DFT results

According to r²SCAN+SOC, CsRbH2Se2 (space group Pm) has a theoretical minimum direct energy gap of 3.009 eV.
At the r2SCAN meta-GGA level, RbFeIrAs2 (space group I-4m2) shows a cell volume per atom of 22.0 Å3/atom.
At the r2SCAN meta-GGA level, Cr5 W3 (space group No. 123) (constrained to the V3Cr5 lattice) shows a mean nearest-neighbour distance of 2.470 Å and a W-site bond length averaged over the 8 nearest neighbours of 2.518 Å.
At the MN15-L level, Ca1 Mg1 Se2 (space group No. 123) shows a CBM effective mass of 0.33 m_0.
At the r2SCAN meta-GGA level, Pb1 Se4 Sr3 (space group No. 123) shows a lattice parameter along the a axis of 4.418 Å, a c-axis length of 12.52 Å, a mass per unit volume of 5.340 g/cm3, a mean nearest-neighbour distance of 3.115 Å, a minimum first-shell distance around Sr of 3.104 Å and a d_max from Sr to its first coordination shell of 3.157 Å.
At the HSE06 hybrid DFT level, Ni1 S4 Zr2 (space group No. 8) shows an average distance from Zr to its 7 nearest neighbors of 2.620 Å.
At the PET-MAD-S 1.6 (machine-learned potential) level, Ba1 La1 P2 Pd2 (space group No. 164) (at p = 6 GPa) shows a min. optical phonon freq. at Γ (imag. as negative) of 86.00 1/cm.
According to TASK, Ge1 S1 Sn2 Te2 (space group No. 156) (at p = 4 GPa) has a theoretical band-gap energy of 0.37 eV.